Simulation summary

[GGA-PBEsol] tetragonal Sc-Zn compound Sc3Zn4 in I4/mmm, #139: bulk modulus = 79 GPa
[SevenNet-l3i5 (machine-learned potential)] TaNbMn in Imma: bulk modulus = 211 GPa
[GGA-PBEsol] Sc3Ag2 in I4/mmm: bulk modulus = 75 GPa
[PET-OMAD-S+D3(BJ) (machine-learned potential)] monoclinic scandium gallium aluminum nitride (Sc2GaAlN4) in Cm, #8: bulk modulus = 225 GPa
[EAM (force field)] Pt3AgCu4 in P2/m: bulk modulus = 165 GPa
[GGA-PBEsol] K2Ga2IBr5 in P1: bulk modulus = 13 GPa
[MACE-MPA-0+D3(BJ) (machine-learned potential)] rhombohedral magnesium zinc oxide (Mg4Zn3O7) in R3m, #160: bulk modulus = 170 GPa
[PET-MAD-S 1.6 (machine-learned potential)] orthorhombic ordered In0.875Al0.125N in Amm2, #38: bulk modulus = 145 GPa
[SG4] tetragonal Ti-Fe-Pd compound Ti3Fe2Pd in P4/mmm, #123: bulk modulus = 192 GPa
[PET-OMat-S (machine-learned potential)] Sc5P4S in I4/mmm: bulk modulus = 94 GPa
[GGA-PBEsol] MoCo5Si4 in P4/mmm: bulk modulus = 250 GPa
[GGA-PBEsol] rhombohedral cesium sodium phosphide (CsNa2P) in R-3m, #166, on the lattice of CsNa2As: bulk modulus = 11 GPa